First-principles data

Compound & System & Functional & Remark & ε(+1/0) − E$_{VBM}$, a-Si$_{3}$N$_{4}$ [eV] & ε(0/-1) − E$_{VBM}$, a-Si$_{3}$N$_{4}$ [eV] \\
\hline
N vacancy near the interface of SiO2 on Si3N4 (model 2) & site in the amorphous Si$_{3}$N$_{4}$ film, 2.2 Å off interface 2, CN = 3 (Si) & r²SCAN & one site in one model; a metastable level in HSE06; the same calculation in HSE06 missed its lab check & 2.34 & 2.04 \\